Simulation summary

Formula & Theory & Remark & Reaction energy (electronic) [eV] & Reaction free energy at 200 °C with each gas at 1 bar [eV] & Reaction free energy at 300 °C with each gas at 1 bar [eV] & Reaction free energy at 400 °C with each gas at 1 bar [eV] \\
\hline
reaction Mo(CH2CHCH2)Cp(CO)2(g) + 8 NH3(g) → Mo(s) + 8 HCN(g) + 2 CO(g) + 13 H2(g) & r2SCAN+rVV10//rev-vdW-DF2 & this method missed its lab check, putting depositions too far uphill & 20.72 & 8.56 & 6.67 & 4.75 \\
the reaction RuCp2(g) + 25/3 O3(g) → Ru(s) + 10 CO2(g) + 5 H2O(g) & rev-vdW-DF2 & this method missed its lab check, putting depositions too far uphill & -63.71 & -67.09 & -67.89 & -68.67 \\